First-principles data

When a neutral Al-on-Ag antisite in LiAgAl2S4 (I-42m) (40-atom cell) is calculated with r2SCANh, the computed widest DOS gap near the Fermi level EF is 1.988 eV and the computed electronic gap between occupied and empty levels is 1.418 eV.
When a (110) slab of Z-phase NbCrN (10.6 Å thick film) is calculated with GGA-PBEsol, the WF is 3.86 eV.
We ran rev-vdW-DF2 on Pt₄In (Imma, orthorhombic) and found that its density of electronic states g(E) within roughly 0.2 eV on either side of the Fermi level is 0.650 states/eV per atom.
When Pb₂HgF₆ (Immm, orthorhombic) is calculated with r2SCAN+rVV10 (remark: doubtful: it includes the strain energy of another functional's geometry), the ΔEf is -2.28 eV per atom.
We ran HISS on CaCu₃S₃ (R3̄, rhombohedral) and found that its density of electronic states g(E) within roughly 0.4 eV on either side of the Fermi level is 0.448 states/eV per atom.
When Hg2Zn3Se5 (Imm2) is calculated with DFT-LDA (remark: doubtful: it includes the strain energy of another functional's geometry), the ΔEf is -0.45 eV per atom.
We ran TM on MoVSe₄ (Pmma, orthorhombic) and found that its density of electronic states g(E) within roughly 0.4 eV on either side of the Fermi level is 0.513 states/eV per atom, its spin polarization near the Fermi level is -15.26 % and its largest atomic spin magnetic moment is 0.659 μB.
When a (110) slab of VIrCoAl (F4̄3m, cubic) (6.2 Å thick film) is calculated with SevenNet-0 (machine-learned potential), the surface energy σ is 1.92 J/m2.